Computed values

When the (010) face of Al₄TaTi in Amm2 (7.8 Å thick film) is calculated with PET-OMat-S (machine-learned potential), the E_surf is 1.75 J m⁻².
When the (010) face of Al₅Cu₂ in P1̄ (11.3 Å thick film) is calculated with EAM (force field) (remark: doubtful), the E_surf is 1.25 J m⁻².
When the (112̄0) face of PtFeSi₄ in R3̄m (7.6 Å thick film) is calculated with PET-OMat-S (machine-learned potential), the E_surf is 1.37 J m⁻².
When the (001) surface of delta′-Ti2N in I41/amd (8.8 Å film) is calculated with PET-OMat-S (machine-learned potential), the E_surf is 1.85 J m⁻².